First-principles data

the reaction Ru(C6H6)(tmm)* → Ru(CH2C(CH)CH2)(C6H6)* + H* on Ru(0001) precovered with 7.5 CO per nm², 1.59 nm² cell, tmm: trimethylenemethane
functional: rev-vdW-DF2
TS C···H distance (bond cleavage): 1.58 Å
absolute value of the transition-state imaginary frequency, frozen slab: 762 cm^-1
net QTAIM charge on the adsorbate in the transition state: 0.30 e
ZPE correction to Ea,fwd: -0.18 eV